orthorhombic Sc₂TiRu₃Si₃(010) slab in Amm2, #38, thickness t = 5.8 Å by vdW-DF3-opt2 (remark: doubtful: it includes the strain energy of another functional's geometry) -> surface formation energy 2.44 J/m²
orthorhombic Sc₆Cu₅Zn(010) slab in Cmmm, #65, thickness t = 6.8 Å by PBEsol -> surface formation energy 1.46 J/m²